Computed values

We ran r2SCAN+rVV10 on HF/Si(100) at a coverage of 1.7 HF per nm², starting from the clean p(2×2) buckled-dimer surface (surface area of 1.18 nm² per cell) (remark: this method missed its lab check on level shifts) and found that its E$_{HOMO}$ of the slab (vs. vacuum level) is -5.53 eV and its E$_{LUMO}$ − E$_{vac}$ of the slab is -4.81 eV.
We ran r2SCAN+rVV10 on the etch step (*O)3Si(CH3) + HF(g) + HF(g) → (*O)3SiF + CH4(g) + HF(g) (HF replacing CH3, with a second HF as the proton's relay) on amorphous SiO$_2$ slab with 4.1 Si-bound CH$_3$ groups per nm² of surface (at the Si atom initially coordinated to three O at 1.62, 1.64 and 1.67 Å and one C at 1.85 Å, breaking the 1.85 Å bond, 1.45 nm² supercell) (remark: one patch of a glass that a learned potential made; one site of one small amorphous model) and found that its pre-reaction highest occupied energy level of the slab with respect to vacuum is -7.25 eV, its E$_{LUMO}$ − E$_{vac}$ of the slab before reaction is -1.11 eV and its out-of-plane dipole change per cell at the transition state (relative to the surface before reaction, positive outwards) is -0.13 e Å.